First-principles data

Within PBE+D2, ZrTiSe₄ (P2/m) (remark: doubtful: it includes the strain energy of another functional's geometry) is found to have a formation energy per atom of -1.19 eV atom⁻¹.
Within hybrid DFT (HSE06), NaAg₃Li₄S₄ (P4̄3m) is found to have a calculated largest eigenvalue gap in the neighborhood of the Fermi level of 2.135 eV and a calculated HOMO-LUMO gap of 2.135 eV.